With DFT (r2SCAN), we obtain for an O atom (bonded to 2 In and 1 Ga; 3.04 Å from the defect) at an O vacancy holding one H (charge -1; as H on metal; the missing O was bonded to 1 In and 2 Ga; nearest metals Ga at 1.8 Å, Ga at 2.0 Å, In at 2.4 Å, Ga at 2.8 Å and In at 3.1 Å) in amorphous oxide of In and Ga in the atomic ratio 2:1 (remark: such values missed their lab check; a learned potential made the glass; it may ionize in a larger cell; metals trap two of the electrons, and in HSE06 such forms are almost never as stable as charge +1; the sign means little, as η is near 1) a quadrupole coupling C_Q of ¹⁷O of 5.10 MHz and a field-gradient asymmetry η of 0.90.
Calculations on the reaction SiH2Cl2(g) + H* → SiH2Cl* + HCl(g) (exchange with a surface group; the molecule's Si atom gives one of its own H atoms to the leaving group, and takes the surface's) at a surface Si atom on (11-20)-oriented 4H-SiC with its surface capped by H atoms (1.07 nm² cell) with r2SCAN+rVV10 (remark: its k-points omit Γ, so the gap may be too wide) yield a highest occupied level of the slab (before the step, relative to vacuum) of -5.60 eV, a lowest unoccupied level of the slab (before the step, relative to vacuum) of -1.64 eV, a highest occupied level of the slab (after the step, with any gaseous product gone, relative to vacuum) of -5.94 eV and a lowest unoccupied level of the slab (after the step, with any gaseous product gone, relative to vacuum) of -2.04 eV.
Calculations on a vacancy–Y defect pair (V_O–Y_Zr) in monoclinic zirconium(IV) oxide (in its lowest form at each charge) with DD-r2SCAN (remark: not checked against measurements) yield a relaxation volume (charge 0) of 4.6 Å³.
With RPBE//rev-vdW-DF2, we obtain for H2 on Ir(211) precovered with C5HF6O2 (hfac) at 2.2 per nm² (1.82 nm² cell, hfac: hexafluoroacetylacetonate) (remark: the same calculation in rev-vdW-DF2 missed its lab check on clean surfaces; it may split as it lands) an adsorption energy (negative if bound) of 0.07 eV.
With rev-vdW-DF2, we obtain for the Rh(100) surface reaction Rh(cod)* → Rh(cyclo[CH2CH2CHCHCH2CHCHCH])* + H* (cod: 1,5-cyclooctadiene) a C-H distance in the transition state (breaking bond) of 1.48 Å, a magnitude of the transition state's imaginary frequency (rigid slab) of 494 cm-1, a net Bader charge on the adsorbate in the transition state of 0.11 e and a zero-point correction to the forward barrier of -0.20 eV.
Calculations on SiH3CH3 adsorbed on the Cl-precovered Si-terminated C54-TiSi2(111) surface (10.3 Cl/nm²) (1.36 nm² cell) with r2SCAN+rVV10//rev-vdW-DF2 (remark: the same calculation in rev-vdW-DF2 missed its lab check on clean surfaces; the surface itself rearranges; the layer rearranges into a lower form than its reference; may include a further rebuilding of the surface) yield an adsorption energy (negative if bound) of -0.25 eV.
Calculations on the aqueous cleavage of the Si-O bond of Si(CH3)2-O in the ring Si(CH3)2O(SiH2O) (a cluster model of a low-k organosilicate) by acid hydrolysis with H3O⁺ (3 further explicit waters, etchant at 1 mol/L, associative path) with LC-ωPBE-D3(BJ)/SMD//B3LYP-D4 (remark: this method missed its lab check; the change with temperature is unreliable; probably too high, as the hydronium must stay beside the bond) yield a log10 of the Eyring rate per bond in s⁻¹ (80 °C, 1 mol/L of etchant) of 3.7 and a log10 of the Eyring rate per bond in s⁻¹ (160 °C, 1 mol/L of etchant) of 3.7.
With rev-vdW-DF2//r2SCAN+rVV10, we obtain for GaAs(110) slab, initially bare, with H surface coverage of 11.8 atoms per square nanometre (1.35 nm² cell) (remark: a rebuilt layer, which a real surface needn't reach; r2SCAN+rVV10 missed its lab check on level shifts) a shift of the vacuum level from the unmodified surface (against the potential deep in the slab) of 0.23 eV.
Calculations on an N atom (in C2H5N; bonded to 2 C, and to 3 Ta of the surface) of reacted SiMe2(NMe2)2 (split into C4H12NSi (on Ta), C2H5N (on Ta) and H (on Ta)) on bare Ta(110) slab (coverage 0.81 per nm²) with PBEsol ΔSCF on r2SCAN+rVV10 geometries (remark: not checked against measurements; other products may be lower) yield a core-level N 1s binding-energy shift (relative to N bonded to 2 C and Si in gaseous SiMe2(NMe2)2, after adding the adsorbate-free surface's work function) of -0.13 eV.
With DD-r2SCAN + one-dimensional multiphonon theory with HSE06 coupling, we obtain for a Cu–C defect pair (Cu_i–C_O) in low quartz (silicon(IV) oxide) (net spin 1 μB at charge -2 and 0 μB at charge -3, in a metastable form at charge -3) (remark: one charge is never the lowest (negative U); an unsure charge correction; the repulsion is overstated; such values missed their lab check badly, and real capture can be far faster) a direct multiphonon capture cross-section at 300 K (electron capture at charge -2) of 2.4e-22 cm².
Calculations on an In atom (with a share of the trapped electrons; neighbours O at 2.08, 2.18 and 2.24 Å; nearest metal In at 2.97 Å; 1.56 Å from the defect) at an O vacancy (charge 0; the missing O was bonded to 3 In; nearest metals In at 1.6 Å, In at 2.2 Å, In at 2.6 Å, In at 2.8 Å and Ga at 3.0 Å) in amorphous In-Ga oxide (In:Ga = 3:1) with LAK on r2SCAN geometries (remark: such values missed their lab check, which had only other elements; a learned potential made the glass) yield a quadrupole coupling C_Q of ¹¹⁵In of -303 MHz and a field-gradient asymmetry η of 0.39.
Calculations on SiH3 adsorbed on Si-terminated tetragonal WSi2(112) precovered with 18.5 W per nm² (1.24 nm² cell) with optB88-vdW//rev-vdW-DF2 (remark: the same calculation in rev-vdW-DF2 missed its lab check on clean surfaces; an adsorbed state may be short-lived; the layer is metastable) yield a formation energy (against SiH4(g) and H2(g)) of -2.69 eV.
With HSE06-D3(BJ)//r2SCAN+rVV10 with a ωB97M-V cluster correction, we obtain for the reaction Si-H* + VCl4 → Si-VCl3* + HCl (ligand exchange on a hydrogen-ended surface) on Si(100)-2×1 with both atoms of every dimer capped by a single H (1.18 nm² cell) (remark: not checked against measurements) an adsorption energy before reaction (negative if bound) of -0.45 eV, a reaction energy (from the separated reactants to the separated products) of 0.30 eV, a reaction energy (from the separated reactants to the adsorbed products, before desorption) of 0.12 eV and a desorption energy of the gaseous product of 0.18 eV.
Calculations on WF6 adsorbed on zinc-blende ZnS(110) with a H2S layer of one per top Zn, 1/3 split into SH and H (coverage 0.82 per nm², intact) with r2SCAN+rVV10 (remark: not checked against measurements) yield an adsorption energy (negative if bound) of -0.37 eV.
Calculations on a freestanding (001) thin film (t = 0.45 nm) of Cu3Al (space group Pmmn, orthorhombic) (with the a axis shorter than b, 4 atomic layers, both faces Al/Cu-terminated and cut 0.77 Å above the next Cu layer) with DFT (r2SCAN) yield a relaxed interlayer spacing (layers 1 and 2 from the top) of 0.375 Å, a relaxed interlayer spacing (layers 2 and 3 from the top) of 1.823 Å and a relaxed interlayer spacing (layers 3 and 4 from the top) of 0.375 Å.
Calculations on the gas-phase abstraction Rh(MeCp)(chd) + NH2 → Rh(cyclo[C(CH2)CHCHCHCH])(chd) + NH3 (chd: 1,3-cyclohexadiene) with ωB97X-D3(BJ) yield an activation entropy at 298 K and 1 bar (from separated reactants, doublet path) of -148.5 J/(mol K) and a zero-point contribution to the activation enthalpy (from separated reactants, doublet path) of -1.5 kJ/mol.